Calculated properties

Calculations on BaPtRuO6 (space group P312) with r2SCAN meta-GGA yield a V/N of 15.1 A^3/atom. With r2SCAN and HSE06, we obtain for AgF6Ti (space group P-1) a vibrational frequency with the highest IR intensity of 471 1/cm, an intensity of the strongest infrared line of 1326 km/mol, a ΣI_IR of 4389 km/mol and a highest polar longitudinal optical phonon frequency of 743 1/cm.